Calculated properties

[HSE06] BiRhF6 [R-3], Co substituting for Rh, 1 in 4 (remark: doubtful): computed width of the largest electronic gap close to EF = 1.377 eV